The Mg_{Si}–P_{C} center in 4H-SiC (space group P63mc) (4H polytype, charge +1, spin 1, on the quasi-cubic site of C and the quasi-cubic site of Si, about Cs symmetry, nucleus: Si with 4 C at 1.85 to 1.88 Å, 1.85 Å from the atom with the most spin, mean of 2 alike, the higher in isotropic coupling's size of 2 such) was studied in HSE06 (remark: the isotropic part lacks core polarization), where its ²⁹Si HFC Axx (principal value of smallest magnitude) equals 15.1 MHz, its middle principal silicon-29 HFC value by magnitude equals 16.0 MHz and its ²⁹Si A-tensor eigenvalue of greatest magnitude equals 16.6 MHz.

Within HSE06, the Au_{Si}–Cr_{i} center in diamond cubic Si (space group Fd-3m) (charge 0, spin 3/2, about C3v symmetry, nucleus: Si with 4 Si at 2.36 Å, 6.07 Å from the atom with the most spin, mean of 6 alike) (remark: may be spin-contaminated; sensitive to the k-mesh; the isotropic part lacks core polarization) is found to have a ²⁹Si HFC Axx (principal value of smallest magnitude) of 5.11 MHz, a middle principal silicon-29 HFC value by magnitude of 5.39 MHz and a ²⁹Si A-tensor eigenvalue of greatest magnitude of 8.41 MHz.